Computed values

We ran r²SCAN on HSE06 geometries on the N-Ca pair (NO–CaHf) in m-HfO₂ (charge -2, spin 1/2, on the O site with 4 Hf at a mean 2.20 Å, about C1 symmetry, nucleus: O with 4 Hf at 2.11 to 2.30 Å, 2.6 Å from the atom with the most spin) and found that its ∫(ρ↑ − ρ↓) dV over the atom's Voronoi cell is 0.029 electrons.